First-principles data

crystal & theory & remark & result \\
\hline
the reaction CNH* → NH* + C* on Al-terminated D023-ZrAl3(110) & harmonic transition-state theory on RPBE//rev-vdW-DF2 & - & log₁₀ of the forward rate constant k_f (s⁻¹) at 200 °C 8.6; log₁₀ of the forward rate constant k_f (s⁻¹) at 300 °C 9.5; log₁₀ of the forward rate constant k_f (s⁻¹) at 400 °C 10.0; lg(k_rev/s⁻¹) at 300 °C, site-normalised, unit coverages 0.0 \\
the reaction RuCl2(CO)3* + AlH2* → RuCl(CO)3* + AlH2Cl* on Al/Ru-terminated RuAl(110) & harmonic transition-state theory on r²SCAN+rVV10//rev-vdW-DF2 & the same calculation in rev-vdW-DF2 missed its lab check on barriers; the slab's lower magnetic state isn't used & log10(k_f/s⁻¹) at 200 °C, per site at unit coverages 3.4; log10(k_f/s⁻¹) at 300 °C, per site at unit coverages 5.1; log10(k_f/s⁻¹) at 400 °C, per site at unit coverages 6.4; lg(k_rev/s⁻¹) at 300 °C, site-normalised, unit coverages -10.0 \\